Calculated properties

With DFT (r2SCAN), we obtain for ZrCoPt2 (space group P4/mmm) a nearest neighbours (Pt–Pt) of 2.79 Å and a nearest neighbours (Zr–Co) of 2.79 Å.
Calculations on Cu4PdNi (space group P4/mmm) with DFT (r2SCAN) yield a mean Bader basin volume (Ni) of 11.2 Å³, a mean Bader basin volume (Pd) of 15.5 Å³ and a mean Bader basin volume (Cu) of 11.1 Å³.